| Formula | Symmetry | System | Theory | Remark | Result |
|---|---|---|---|---|---|
| Ge(100)-(2×1), with one H on each dimer atom | - | band of the antisymmetric Hf-N stretch of N bonded to two C and Hf (mixed with the rock of CH3 bonded to N; 2 modes per cell) at the reacting site after the step Ge-H* + Hf(NMe2)4 → Ge-Hf(NMe2)3* + HNMe2, 1.3 nm² cell | rev-vdW-DF2 | not checked against measurements; the product may have lower forms | IR intensity per cell from the dynamic dipole normal to the surface 0.8 km/mol |
| SiCl$_{3}$ adsorbed on the N-precovered (7.3 nm⁻²), Si-terminated (112) surface of tetragonal MoSi$_{2}$ | - | cell cross-section 1.24 nm^2 | rev-vdW-DF2 | the surface itself rearranges; the layer rearranges into a lower form than its reference; may include a further rebuilding of the surface | shortest Si(adsorbate)–Si(surface) bond length 2.37 Å; maximum Cl-Si bond length within the adsorbate 2.09 Å |
| bare W(110) surface | - | surface W atom (bonded to 10 W, and to 3 C of the adsorbate; level with the adsorbate-free surface's top heavy atom) beside intact adsorbed PhSH, θ = 0.88 nm⁻² | r²SCAN ΔSCF on r²SCAN+rVV10 geometries | its lab check passed, but had no case like this; at best metastable, as a reacted form is lower | BE(W 4f7/2) relative to the Fermi edge with single-line experimental calibration 31.17 eV; W 4f7/2 CLS relative to the substrate component -0.22 eV; W 4f7/2 XPS shift due to initial-state effects, measured from the substrate's own peak -0.16 eV; final-state term of ΔE$_{B}$(W 4f7/2) relative to the substrate peak -0.06 eV |
| Pt_3 on one layer of hexagonal BN (h-BN) | - | lowest-energy geometry found, no chemical reaction with the support | GGA-PBEsol | the same calculation in r2SCAN+rVV10 missed its lab check | per-atom dissociation energy of the supported cluster into isolated adatoms 1.39 eV; binding energy of one atom to the rest of the adsorbed cluster, relative to an isolated adatom (positive if bound) 2.90 eV; formation energy per atom relative to the bulk metal 2.92 eV |
| metathesis reaction MoO$_{2}$Cl$_{2}$ + BH$_{3}$ → MoH(O)$_{2}$Cl + BH$_{2}$Cl in the gas phase | - | - | PW6B95-D3(BJ)//ωB97X-D3(BJ) | not checked against measurements | enthalpy of reaction at 298 K 28.4 kJ/mol |
| otherwise H-terminated 4H-SiC(0001) | - | reaction SiH3* + H* → SiH2* + H2(g) (elimination from an adsorbed fragment; the group's H leaves with the other site's H, and its Si atom bonds to that site) at two neighbouring top atoms (Si-SiH3 and Si-H), slab area 0.98 nm² per cell | transition-state theory on HSE06-D3(BJ)//r²SCAN+rVV10 | not checked against measurements | lg(k/s⁻¹) for passage through the transition state at 1100 °C 1.9; lg(k/s⁻¹) for passage through the transition state at 1350 °C 3.6; lg(k/s⁻¹) for passage through the transition state at 1600 °C 4.8 |
| gas-phase ion-pair formation e⁻ + Ta(OEt) → Ta⁺ + OEt⁻ + e⁻ | - | - | CCSD(T)//ωB97X-D3(BJ) | not checked against measurements; spin-contaminated; an atom's spin-orbit lowering may be too small | thermodynamic energy threshold E$_{thr}$ at 0 K 10.43 eV |
| alpha-Al$_{2}$O$_{3}$ | R$\bar{3}$c | P on the Al site, charge -2, atom: Al with 6 O at 1.82 to 2.35 Å, 2.5 Å from the defect | r²SCAN | - | ground-state partial charge on aluminum from Bader analysis 2.46 e; Al Bader charge variation ΔQ with respect to the perfect lattice -0.05 e |
| cubic BAs | F-43m | Ga on B's site, neutral, 1e20 defects/cm³ | PBEsol (partly with r²SCAN force constants) + T-matrix and Boltzmann transport | the same calculation in r2SCAN missed its lab check | κ$_{lat}$ at 300 K with the defects modeled as pure mass disorder 247 W/mK; κ$_{L}$ (300 K, defect IFC perturbation only) 246 W/mK |
| am-InGaZnO$_{4}$ | - | O atom (bonded to 2 Ga and 1 Zn; 3.85 Å from the defect) at interstitial H (charge +1; as a hydroxyl; nearest metals Ga at 2.5 Å, Ga at 2.6 Å, In at 2.6 Å, Ga at 2.9 Å and Zn at 3.1 Å) | HSE06 on r²SCAN geometries | such values missed their lab check; a learned potential made the glass | ¹⁷O quadrupole coupling constant (C_Q) 5.60 MHz |
| CsCl-type IrAl(110) with one adsorbed Si atom per cell | - | 101 Å² surface cell | r²SCAN | - | d_Al-Si (mean, added atom–substrate bonds) 2.81 Å; d_Ir-Si (mean, added atom–substrate bonds) 2.32 Å |
| a free-standing (010) film of 6 cation layers cut from monoclinic (P21/c) ZrO2 | - | with 3 H2O taken up on each face per 27 Å² cell | r²SCAN+rVV10 | not checked against measurements | mean bond length of surface oxygen with 3 cation neighbours 2.11 Å; mean net Bader charge of surface O coordinated to 3 metal atoms -1.31 e; ⟨M–OH⟩ bond length for surface OH on 1 metal center 2.07 Å; mean Bader charge q$_{B}$ of surface OH ligands bound to 1 metal centre -0.68 e; avg. M–OH bond length (surface OH, bound to 2 cations) 2.15 Å; Bader group charge averaged over surface OH species with 2-fold cation coordination -0.68 e |
| reaction ClCO(g) + e⁻ → CO⁺(g) + Cl⁻(g) + e⁻ | - | - | B2GP-PLYP-D3(BJ)//ωB97X-D3(BJ) | not checked against measurements | thermodynamic energy threshold E$_{thr}$ at 0 K 10.83 eV |
| Σ3 (112)[1$\bar{1}$0] symmetric tilt grain boundary of CsCl-structured NiAl with substitutional Ag on Al sites | - | GB solute coverage = 2.49 atoms nm⁻² | r²SCAN | - | minimum Ag–Al separation 2.51 Å; minimum Ag–Ni separation 2.57 Å; Bader charge of the Ag solute -0.65 e; solute-induced expansion normal to the boundary (relative to the clean boundary) 0.04 Å |
| Al/Co-terminated CoAl(110) with one Al atom 2.1 Å below the surface replaced by Si | - | - | rev-vdW-DF2 | - | vertical offset of Si above the highest atoms of the clean substrate -2.15 Å; Si displacement from the ideal lattice site 0.03 Å; shortest Si–Co distance 2.30 Å; Bader net atomic charge Q(Si) 0.35 e; largest shift in a host atom's position 0.11 Å |
| the gas-phase dissociation MgCp(NCO)⁻ → MgCp⁻ + NCO | - | - | ωB97M-V//ωB97X-D3(BJ) | not checked against measurements | E$_{diss}$ at 0 K 4.16 eV |
| H atom loss from gaseous RuH$_{2}$F to form RuHF | - | - | PBE0-D3(BJ)//ωB97X-D3(BJ) | not checked against measurements; a species has a lower, rearranged form; a ground state's spin is unsure | bond cleavage energy at 0 K 2.27 eV |
| elementary step SiCl$_{3}$I* → SiCl$_{2}$I* + Cl* on the Si-terminated (210) surface of HfSi (cell with b < c < a) | - | - | optB88-vdW//rev-vdW-DF2 | the same calculation in rev-vdW-DF2 missed its lab check; an adsorbate has partly split; it probably has a faster way to split; no saddle was found on the path | maximum energy along the proposed reaction path, relative to the adsorbed reactant 0.01 eV |
| alpha-quartz SiO$_{2}$ | - | vacancy–Ge defect pair (Vac$_{\mathrm{O}}$–Ge$_{\mathrm{Si}}$), charge +1, spin 1/2, about C1 symmetry, nucleus: O with 1 Si at 1.61 Å and 1 Ge at 1.75 Å, 1.75 Å from the atom with the most spin, the 2nd highest in isotropic coupling's size of 3 such | HSE | this charge is never the stable one | net p-electron spin within the atom's projector augmented-wave sphere 0.055 electrons |
| antiferrodistortive SrTiO$_{3}$ | - | titanium–oxygen divacancy (Vac$_{\mathrm{Ti}}$–Vac$_{\mathrm{O}}$), charge -1, spin 1/2, on the O site with 4 Sr and 2 Ti at a mean 2.49 Å, about C1 symmetry, nucleus: Sr with 11 O at 2.49 to 2.92 Å, 2.49 Å from the atom with the most spin | HSE | this charge is never the stable one; some of the distortion may be the host's own | ⁸⁷Sr QCC (eQV_zz/h) -24.8 MHz; η$_{EFG}$ 0.10; net spin within the atom's Voronoi cell -0.004 electrons; l = 0 projected spin population in the atom's PAW sphere -0.002 electrons; d-projected spin magnetization within the atom's PAW sphere -0.003 electrons |
| reaction Ta(CH3NCH2)* → Ta* + CH3NCH2* on N-terminated ε-TaN(10-11) | - | - | harmonic transition-state theory on optB88-vdW//rev-vdW-DF2 | the same calculation in rev-vdW-DF2 missed its lab check on barriers | base-10 logarithm of the forward reaction rate constant in s⁻¹ at 200 °C -1.6; base-10 logarithm of the forward reaction rate constant in s⁻¹ at 300 °C 0.9; base-10 logarithm of the forward reaction rate constant in s⁻¹ at 400 °C 2.7; log10(k$_{rev}$/s⁻¹) at 300 °C, per site at unit coverages 3.9 |
| C$_{2}$H$_{5}$* → C$_{2}$H$_{4}$* + H* on the Al-terminated Al$_{3}$Ti(110) surface | - | - | RPBE//rev-vdW-DF2 | not checked against measurements | ΔE$_{rxn}$ (species adsorbed separately) 0.93 eV |
| regular Si-O bond near the interface of SiO2 on the polar faces of GaN | - | 1.3 Å into the amorphous SiO2 from interface 1, the Ga face, (0001), of GaN against SiO2, total charge 0, reaction: Si-O + H2O → Si-OH + H-O | r²SCAN | one path at one site in one model; an end point may not be fully relaxed; more than one step, with one saddle converged; not checked against measurements | forward barrier height 2.26 eV |
| Ni3Ti-type ZrPt$_{3}$ | - | relaxed using the r2SCAN functional | r²SCAN | - | a-axis ρ₀λ figure of merit in the constant-mean-free-path approximation 82.0 ×10⁻¹⁶ Ω m²; (ρ₀λ)_c, constant mean free path 39.9 ×10⁻¹⁶ Ω m²; constant-mean-free-path ρλ (harmonic mean over the three principal axes) 60.7 ×10⁻¹⁶ Ω m² |